Calculated properties

Formula	Symmetry	Method	E_f [eV per atom]
Mn2HfAsP	No. 123	r2SCAN meta-GGA	-0.40
In6Rh4Sc3Zr3	No. 38	MACE-MPA-0 (machine-learned potential)	-0.64